{"formula": "buckled-dimer Si0.5Ge0.5(100)p(2×2) surface without adsorbates", "case": "Ru atom (in O3Ru; bonded to 3 O, and to Si and 2 Ge of the surface) of reacted RuO4 (split into ORu (on Ge and Si), 2 × O (on Ge and Si) and O (on Si)), areal coverage of 0.82 per square nanometer", "xc": "PBEsol ΔSCF on r²SCAN+rVV10 geometries", "remark": "its lab check passed, but had no case like this; one random arrangement of the alloy; its calibration, in a metal, may not carry over; other products may be lower; less sure for a transition metal in a compound", "Ru 3d5/2 binding energy (referenced to the vacuum level of the adsorbate-free surface, calibrated to one measured line) [eV]": 284.39}
{"formula": "amorphous SiOCN with 11% H (modelled as Si40O40N18C10H14)", "case": "reaction Si-O + H2S → Si-SH + H-O of one molecule with one Si-O bond, at one 1.63 Å bond picked for a low transition state, with the attacked Si bonded to 4 O, and the leaving O to 2 Si at an angle of 156° to the bond", "xc": "r²SCAN on r²SCAN+rVV10 geometries", "remark": "the same calculation in r2SCAN+rVV10 missed its lab check on reaction energies; the glass is a bond-switching model", "energy of reaction from the separated gas molecule and glass, negative when energetically favored [eV]": 0.53}
{"formula": "diamond cubic Si", "sg": "Fd-3m, cubic", "case": "Te–Bi complex (Te_Si–Bi_Si), charge 0, spin 1/2, about C3v symmetry, nucleus: Si with 4 Si at 2.36 Å, 4.48 Å from the atom with the most spin, mean of 3 alike, the higher in isotropic coupling's size of 2 such", "xc": "PBEsol on HSE06 geometries", "remark": "probably depends on the cell's size", "spin density integrated over the atom's Voronoi cell [electrons]": 0.003}
{"formula": "aqueous conversion of [Pt(SO4)2(H2O)2]²⁻ (square planar, singlet, ligand bound by 2 sulfuryl O) to [Pt(SO4)2]²⁻ (square planar, singlet, ligand bound by 4 sulfuryl O)", "case": "balanced by liquid water; ligand, in any protonation state: sulfate", "xc": "LC-ωPBE-D3(BJ)/SMD//B3LYP-D4 with no outer waters", "remark": "not checked against measurements", "ΔG° at 25 °C [kJ mol⁻¹]": 12.1}
{"formula": "reaction MoOCl4* + B* → MoOCl3* + BCl* on Mo(321) precovered with 16.2 B per nm²", "case": "1.11 nm² of surface per periodic cell", "xc": "rev-vdW-DF2", "remark": "this method missed its lab check on clean surfaces' barriers; it may split as it lands; the surface itself rearranges; the search may have missed a lower arrangement of the layer", "activation energy relative to the separately adsorbed reactants [eV]": 1.47}
{"formula": "NiF2(110) surface", "case": "reaction Ni* + F* + Ga(NMe2)3(g) → Ni(NMe2)* + GaF(NMe2)2(g) at a top Ni atom (originally bonded to 5 F), simulation cell with a 1.20 nm² cross-section parallel to the surface", "xc": "ωB97M-V//r²SCAN+rVV10", "remark": "not checked against measurements", "ΔE_uptake of the ligand [eV]": 0.69}
{"formula": "amorphous Ga-Zn-O with Ga:Zn = 1:1", "case": "Zn atom (bonded to 4 O; 3.48 Å from the defect) at interstitial H (charge +1; as a hydroxyl; nearest metals Ga at 2.4 Å, Zn at 2.7 Å, Ga at 2.8 Å, Zn at 2.8 Å and Ga at 3.4 Å)", "xc": "r2SCAN", "remark": "not checked against measurements; a learned potential made the glass; without the cell's charged background, about 0.2 eV higher per unit of positive charge; with the core hole its sign may differ", "initial-state Zn 1s core-level binding energy shift relative to the Zn average in the defect-free film [eV]": -0.05, "defect-induced initial-state shift in the Zn 1s binding energy of the same atom [eV]": 0.17}
{"formula": "amorphous InGaZnO4 (cooled at 3 K/ps)", "case": "O atom (of a hydroxyl; neighbours Ga at 1.95 Å (which has 4 O), Zn at 2.05 Å (4 O), Zn at 2.11 Å (4 O); H at 1.021 Å; 1.02 Å from the defect) at an O vacancy holding two H (charge +2; as one H on metal and a hydroxyl; the missing O was bonded to 2 In and 2 Zn; nearest metals In at 2.1 Å, In at 2.1 Å, Zn at 2.2 Å, Zn at 2.5 Å and Ga at 3.4 Å)", "xc": "LAK ΔSCF on r²SCAN geometries", "remark": "a learned potential made the glass; without the cell's charged background, about 0.2 eV higher per unit of positive charge", "O 1s core-level binding energy shift relative to the O average in the defect-free film [eV]": 1.50}
{"formula": "TaCl5 adsorbate on bixbyite In2O3(111) bearing 3.4 bridging F per nm² from fluorination", "case": "molecular adsorbate, areal density 0.56 nm⁻²", "xc": "r²SCAN+rVV10", "remark": "a bond of the surface opens", "shortest bond from adsorbate Cl to surface In [angstrom]": 2.50, "shortest bond from adsorbate Ta to surface O [angstrom]": 1.92, "largest-magnitude change in Ta-Cl bond length on adsorption (signed) [angstrom]": 0.310}
{"formula": "wurtzite ZnO(10-10) bearing 11.9 F per nm² after fluorination", "case": "Cl atom (bonded to 2 Zn of the surface) of reacted SiHCl3 (split into Cl2HSi (on O) and Cl (on Zn)), areal coverage of 0.75 per square nanometer", "xc": "PBEsol ΔSCF on r²SCAN+rVV10 geometries", "remark": "its lab check passed, but had no case like this; the surface is metastable, as it has a lower form; other products may be lower", "Cl 2p3/2 binding energy (referenced to the vacuum level of the adsorbate-free surface, calibrated to one measured line) [eV]": 205.57}
{"formula": "interstitial H in amorphous In-Sb oxide (In:Sb = 5:1)", "xc": "HISS", "remark": "a learned potential made the glass; leaves out levels buried in the valence band", "σ(occupied KS H level) over sites, q = -1 [eV]": 0.22}
{"formula": "W2N", "sg": "I41/amd", "xc": "PBEsol on rescaled r²SCAN geometries", "DOS_bulk(EF) [states/(eV atom)]": 0.529}
{"formula": "oxygen vacancy (V_O) in amorphous aluminum tin zinc oxide with Al:Sn:Zn = 1:2:4", "case": "mean across sites", "xc": "HSE06", "remark": "a learned potential made the glass; not checked against measurements; in r2SCAN it would probably ionise first at most sites; a larger cell would probably lower r2SCAN's barrier at some sites", "minimum activation energy for a single vacancy jump, charge state 0 [eV]": 1.48}
{"formula": "the transition state of the gas-phase protolysis WO2Cl2 + (CH3)2NNH2 → WO2(CH3N(CH3)NH)Cl + HCl", "case": "singlet path", "xc": "ωB97X-D3(BJ)", "bond-breaking W···Cl distance [angstrom]": 2.99, "Mayer bond order for the W-Cl bond being cleaved": 0.26, "bond-breaking H···N distance [angstrom]": 1.41, "Mayer bond order for the H-N bond being cleaved": 0.28, "d(W–N) of the forming bond [angstrom]": 2.06, "Mayer bond order between the bond-forming W and N atoms": 1.02}
{"formula": "PtAl", "sg": "P213", "case": "free-standing 0.73 nm thick (100) film, 6 atomic layers, both faces Al/Pt-terminated and cut 0.92 Å above the next Al/Pt layer, with 4.2 O atoms/nm² adsorbed in an ordered layer on the top face, 300 K, current along the less conductive in-plane <100> axis", "xc": "RPBE on rescaled r²SCAN geometries", "remark": "not checked against measurements", "ballistic-limit G/W (chemical potential shift Δμ = -0.2 eV) [G₀/nm]": 3.42, "ballistic-limit G/W (chemical potential shift Δμ = -0.1 eV) [G₀/nm]": 3.16, "ballistic-limit G/W (chemical potential shift Δμ = +0.1 eV) [G₀/nm]": 2.36, "ballistic-limit G/W (chemical potential shift Δμ = +0.2 eV) [G₀/nm]": 1.88}
{"formula": "amorphous indium gallium zinc oxide with an atomic ratio of In:Ga:Zn = 1:4:1", "case": "In atom (with a share of the trapped electrons; neighbours O at 2.25, 2.30, 2.31, 2.40 and 2.64 Å; nearest metal Zn at 3.27 Å; 2.5 Å from the defect) at an O vacancy holding one H (charge -1; as H on metal; the missing O was bonded to 1 In, 1 Ga and 1 Zn; nearest metals Zn at 2.2 Å, Ga at 2.2 Å, In at 2.5 Å, Ga at 2.8 Å and Zn at 3.1 Å)", "xc": "HSE06 ΔSCF on r²SCAN geometries", "remark": "not checked against measurements; a learned potential made the glass; it may ionize in a larger cell; metals trap two of the electrons, and in HSE06 such forms are almost never as stable as charge +1; without the cell's charged background, about 0.2 eV higher per unit of positive charge", "In 3d core-level binding energy shift relative to the In average in the defect-free film [eV]": -1.63}
{"formula": "NbN", "sg": "P-6m2, hexagonal", "case": "solute Sc atoms, chemical potentials bounded by the elemental phases or spontaneous vacancy formation, competing compounds not considered", "xc": "r2SCAN", "remark": "this method missed its lab check", "equilibrium activation energy for diffusion by the Nb vacancy mechanism, relative to its most stable site (Nb-rich limit) [eV]": 6.20, "equilibrium Ea for Nb-vacancy-assisted diffusion from the ground-state site, N-rich [eV]": 3.54}
{"formula": "O vacancy in the interfacial region between Al2O3 and the In-terminated InAs(001) substrate", "case": "0.4 Å into the amorphous Al2O3 from interface 1, the upper cation-terminated (001) face of InAs against Al2O3", "xc": "TASK", "remark": "one site in one model; a metastable level in HSE06; the same calculation in HSE06 missed its lab check", "ε(+1/0) − E_VBM, InAs [eV]": 0.40}
{"formula": "3C-SiC", "sg": "F-43m, cubic", "case": "substitutional Pt impurity at the Si site (Pt_Si), 3C polytype, charge +1, spin 1/2, about C1 symmetry, nucleus: Si with 4 C at 1.86 to 1.88 Å, 3.12 Å from the atom with the most spin", "xc": "r²SCAN on HSE06 geometries", "spin density integrated over the atom's Voronoi cell [electrons]": 0.015}
{"formula": "single Pt adatom on Pt(111) at an Cl coverage of 0.25 ML", "xc": "r²SCAN+rVV10", "remark": "not checked against measurements; the search for paths was incomplete; a lower route may have been missed; the adatom is metastable, as it's lower once it enters or rearranges the surface; it may sink or react before it hops; the slab's magnetism may be an artefact; the clean slab's structure differs between functionals; the added element's arrangement is assumed", "ΔE_hop, easy direction [eV]": 0.849}
{"formula": "reaction RuCp2* → Ru(cyclo[CCHCHCHCH])(Cp)* + H* on Al-terminated RuAl(100) precovered with 3.1 CH3CH(CH2)CH3 per nm²", "case": "1.61 nm² of surface per periodic cell", "xc": "harmonic transition-state theory on RPBE//rev-vdW-DF2", "remark": "the saddle has no imaginary mode on a rigid slab; may be too fast, as any rise to the separated fragments isn't counted; the reactant is unbound in this method, so this means little", "log10 of the forward rate constant in s⁻¹ at 200 °C": -7.0, "log10 of the forward rate constant in s⁻¹ at 300 °C": -3.7, "log10 of the forward rate constant in s⁻¹ at 400 °C": -1.3}
{"formula": "reaction Ni(dmap)2* → Ni(dmap)* + dmap* on Al/Ni-terminated NiAl(110) precovered with 7.3 CH3 per nm²", "case": "1.64 nm² cell, dmap: 1-dimethylamino-2-propoxide", "xc": "harmonic transition-state theory on rev-vdW-DF2", "remark": "this method missed its lab check on clean surfaces' barriers; only an estimate, as no saddle converged; may be too fast, as any rise to the separated fragments isn't counted; DFT didn't follow the whole path", "log10 of the forward rate constant in s⁻¹ at 200 °C": -8.3, "log10 of the forward rate constant in s⁻¹ at 300 °C": -4.6, "log10 of the forward rate constant in s⁻¹ at 400 °C": -2.1, "log10 of the unblocked reaction probability per gas-surface encounter at 300 °C (no blocking by the layer)": -16.3}
{"formula": "freestanding (-111)-oriented monoclinic Hf0.5Zr0.5O2 (P21/c) thin film with a thickness of 6 cation layers", "case": "Hf and Zr in alternate planes, with 2 H2O taken up on each face, doped with 2 N for O and 1 O vacancy per 44 Å² cell, dopants in the second cation layer at the face with the higher vacuum level before doping", "xc": "r²SCAN on r²SCAN+rVV10 geometries", "remark": "not checked against measurements", "solution energy with NH3 consumed and H2O released [eV per N]": 3.193}
{"formula": "monoclinic HfO2", "sg": "P21/c", "case": "Si on Hf's site next to interstitial Cu, charge +2, spin 1/2, about C1 symmetry, nucleus: Cu with 5 O at 1.91 to 2.24 Å, 1 Si at 2.52 Å and 1 Hf at 2.74 Å, part of the defect and with the most spin", "xc": "DD-PBE0 on HSE06 geometries", "remark": "transition-metal guests' couplings missed their lab check; much of the isotropic part may be the PAW potential's error; the orbital term is left out, and may be large", "isotropic hyperfine coupling constant a_iso for ⁶³Cu [MHz]": -308}